Simulation summary

HSE06 hybrid DFT run on CsH4AlO2F4 (C2/c) finished: computed widest gap near the Fermi level = 8.567 eV, computed gap between filled and empty levels = 8.567 eV
SOGGA run on (101) tetragonal NbAu₄ surface (No. 139), d_slab = 8.6 Å (remark: doubtful: it includes the strain energy of another functional's geometry) finished: surface energy = 1.74 J/m2
vdW-DF-C09 run on orthorhombic TaWS₄ (No. 59), substitutional Nb on the Ta site, 1 of 4 replaced finished: density of states within about 0.4 eV of the Fermi level = 0.481 states/eV per atom
r2SCAN+D3(BJ) run on rhombohedral InGaSeTe (No. 160), neutral missing In atom (next to 1 Ga and 3 Te), 32-atom host supercell finished: mean outward shift of the defect site's first shell of neighbours = -0.544 Å, largest shift of a host atom = 0.674 Å
HSE06 hybrid DFT run on CuAl2-type dichromium boride (remark: doubtful: it includes the strain energy of another functional's geometry) finished: formation energy = 0.32 eV/atom
r2SCAN meta-GGA run on cubic ZrCd₃ (No. 221), neutral missing Cd atom, 32-atom host supercell finished: density of states within about 0.4 eV of the Fermi level = 0.760 states/eV per atom
PET-MAD-S 1.6 (machine-learned potential) run on (100) tetragonal CaAl₂Se₄ surface (No. 97), d_slab = 14.9 Å finished: surface energy = 0.19 J/m2
OFR2 run on cubic Ba₃Ta₄O₁₂ (No. 229), substitutional Sb on the Ta site, 1 of 8 replaced (remark: doubtful: it includes the strain energy of another functional's geometry) finished: substitution energy = 5.18 eV
DFT (PBEsol) run on hexagonal Ca₂AgAuAs₂ (No. 187) finished: computed band gap = 0.00 eV
PBEsol+DMFT run on Ruddlesden-Popper barium orthostannate, substitutional Pd on the Sn site, 1 of 5 replaced finished: largest lasting moment of a d shell in the paramagnet = 0.000 μB, largest instantaneous moment of a d shell = 1.104 μB
DFT (PBEsol) run on cubic WCr₄Ga (No. 216), substitutional Cd on the Ga site, 1 of 4 replaced finished: density of states within about 0.4 eV of the Fermi level = 0.680 states/eV per atom
HSEsol run on (110) tetragonal MgPd₅Al₄ surface (No. 123), d_slab = 6.4 Å (remark: doubtful: it includes the strain energy of another functional's geometry) finished: surface energy = 1.46 J/m2
DFT (PBEsol) run on YMnSiN, (100) film, about 7 Å thick (on the ordered crystal's own axes), with Ni for the outermost Mn finished: mean distance to the nearest neighbour = 2.024 Å, height between the outermost atoms = 5.673 Å, distance from a replaced site to the nearest atom of the rest of the film = 2.240 Å
DFT (PBEsol) run on (111) cubic copper germanide surface (No. 221), d_slab = 14.8 Å finished: density of states within about 0.2 eV of the Fermi level = 0.328 states/eV per atom
HSE06 hybrid DFT run on Ba₃Al₂Sn₂, slab cut parallel to the (100) plane, ~11 Å thick, outermost Al replaced by Cd finished: computed band gap = 0.00 eV
r2SCAN+D3(BJ) run on orthorhombic BiSbTe₃ (No. 31), substitutional Zr on the Bi site (6-fold site), 1 of 8 replaced finished: computed widest gap near the Fermi level = 0.596 eV, computed gap between filled and empty levels = 0.000 eV